compound; space group; functional; electronic density of states near the Fermi level (within about 0.4 eV) [states/eV per atom]
Sc₃Ir₃Ge₂Si; P31m; HSE; 0.225